GFN1-xTB (tight binding) gives Ga1 In1 P2 (#156) (-0.75% biaxial strain in the (0001) plane) a strain-induced change in total energy of 1.224 meV per atom and an average in-plane normal stress (+ tensile, − compressive) of -1.091 GPa.